Computed values

At the LDA+U level, BiFeO3 (space group R3c) (+1.5% biaxial strain in the (0001) plane, other dimensions held) (remark: not the ground state) shows a largest spin moment on one atom of 4.147 μB. In the lab, unstrained BiFeO3 (R3c) shows an ordered moment of 3.8 μB (for Fe, approximate).
At the DFT (r2SCAN) level, HfSnO4 (space group Cmmm) (remark: doubtful: it includes the strain energy of another functional's geometry) shows an energy relative to the R-3m structure of -163.1 meV/atom.
According to DFT (PBE), Rh₄CdZnO₈ (space group No. 216) (remark: doubtful) has a hole mass (harmonic mean over directions) of 2.202 m_e.
According to DFT (LDA), ordered In₀.₅Ga₀.₅S (space group No. 187) has a volume of 22.5 Å³/atom.